Ba2Al4Si3Ge [P-4m2], neutral vacant aluminum site (site 1 of 3), 30-atom cell / r2SCAN+SOC / DOS near EF (about ±0.4 eV): 0.264 states/eV per atom
CrPd8 [I4/mmm], (100) surface, 16.4 Å film / hybrid DFT (HSE06) (remark: not the ground state) / DOS near EF (about ±0.2 eV): 0.543 states/eV per atom / spin polarization near EF: 56.30 % / maximum atom-resolved spin moment: 3.576 μ_B